According to DFT (PBEsol), CuAu-ordered GaAlAs2 [P-4m2] (-0.8% uniaxial strain along [001]) has an average lateral strain of 0.261 %. According to DFT (PBEsol), InAl2PAs2 [P3m1, no. 156] ([1-100] axis strained uniaxially by -1.5%) has an average lateral strain of 0.407 %.